First-principles data

Gd-doped layered hexagonal AlN (8.33% of cation sites, layers held flat), clamped to the wurtzite phase's (0001) plane at +2% biaxial strain, one quasi-random Al44Gd4N48 cell by PBEsol (remark: not checked against measurements) → energy relative to the wurtzite film 249.6 meV per formula unit
La-doped layered hexagonal AlN (16.7% of cation sites, layers held flat), clamped to the wurtzite phase's (0001) plane at +3% biaxial strain, one quasi-random Al40La8N48 cell by PBEsol (remark: not checked against measurements) → energy relative to the wurtzite film 264.8 meV per formula unit
B-doped layered hexagonal AlN (8.33% of cation sites, layers held flat), clamped to the wurtzite phase's (0001) plane at -2% biaxial strain, one quasi-random Al44B4N48 cell by PBEsol (remark: not checked against measurements) → energy relative to the wurtzite film 502.0 meV per formula unit
B-doped layered hexagonal AlN (16.7% of cation sites, layers held flat), clamped to the wurtzite phase's (0001) plane at -2% biaxial strain, one quasi-random Al40B8N48 cell by PBEsol (remark: not checked against measurements) → energy relative to the wurtzite film 431.7 meV per formula unit
Y-doped layered hexagonal AlN (16.7% of cation sites, layers held flat), clamped to the wurtzite phase's (0001) plane at -3% biaxial strain, one quasi-random Al40Y8N48 cell by r²SCAN (remark: not checked against measurements) → energy relative to the wurtzite film 552.7 meV per formula unit
B-doped layered hexagonal AlN (4.17% of cation sites, layers held flat), clamped to the wurtzite phase's (0001) plane at +1% biaxial strain, one quasi-random Al46B2N48 cell by HSE06 on r2SCAN+rVV10 geometries (remark: not checked against measurements) → energy relative to the wurtzite film 355.1 meV per formula unit
B-doped layered hexagonal Al$_{0.67}$Sc$_{0.33}$N (8.33% of cation sites, layers held flat), clamped to the wurtzite phase's (0001) plane at -3% biaxial strain, one quasi-random Al28Sc16B4N48 cell by r²SCAN (remark: not checked against measurements) → energy relative to the wurtzite film 316.1 meV per formula unit
Sc-doped layered hexagonal GaN (41.7% of cation sites, layers held flat), clamped to the wurtzite phase's (0001) plane at -2% biaxial strain, one quasi-random Ga28Sc20N48 cell by PBEsol (remark: not checked against measurements) → energy relative to the wurtzite film 368.9 meV per formula unit
Mg-doped layered hexagonal ZnO (33.3% of cation sites, layers held flat), clamped to the wurtzite phase's (0001) plane at +3% biaxial strain, one quasi-random Zn32Mg16O48 cell by r2SCAN+rVV10 (remark: not checked against measurements) → energy relative to the wurtzite film 54.7 meV per formula unit
Lu-doped layered hexagonal AlN (16.7% of cation sites, layers held flat), clamped to the wurtzite phase's (0001) plane at +2% biaxial strain, one quasi-random Al40Lu8N48 cell by HSE06 on r2SCAN+rVV10 geometries (remark: not checked against measurements) → energy relative to the wurtzite film 258.6 meV per formula unit
layered hexagonal (held flat) Al0.67Sc0.33N with Ga on 16.7% of the cation sites, clamped to the wurtzite phase's (0001) plane at -3% biaxial strain, one quasi-random Al24Sc16Ga8N48 cell by HSE06 on r2SCAN+rVV10 geometries (remark: not checked against measurements) → energy relative to the wurtzite film 491.5 meV per formula unit
In-doped layered hexagonal AlN (16.7% of cation sites, layers held flat), clamped to the wurtzite phase's (0001) plane at 0% biaxial strain, one quasi-random Al40In8N48 cell by r²SCAN (remark: not checked against measurements) → energy relative to the wurtzite film 509.8 meV per formula unit
Y-doped layered hexagonal Al$_{0.67}$Sc$_{0.33}$N (8.33% of cation sites, layers held flat), clamped to the wurtzite phase's (0001) plane at 0% biaxial strain, one quasi-random Al28Sc16Y4N48 cell by HSE06 on r2SCAN+rVV10 geometries (remark: not checked against measurements) → energy relative to the wurtzite film 220.0 meV per formula unit
Y-doped layered hexagonal GaN (33.3% of cation sites, layers held flat), clamped to the wurtzite phase's (0001) plane at 0% biaxial strain, one quasi-random Ga32Y16N48 cell by r2SCAN+rVV10 (remark: not checked against measurements) → energy relative to the wurtzite film 328.2 meV per formula unit
layered hexagonal (held flat) GaN with Gd on 8.33% of the cation sites, clamped to the wurtzite phase's (0001) plane at -1% biaxial strain, one quasi-random Ga44Gd4N48 cell by r2SCAN+rVV10 (remark: not checked against measurements) → energy relative to the wurtzite film 558.4 meV per formula unit
GaN in the layered hexagonal phase, with the layers constrained to be flat, clamped to the wurtzite phase's (0001) plane at -3% biaxial strain by r²SCAN (remark: not checked against measurements) → energy relative to the wurtzite film 693.8 meV per formula unit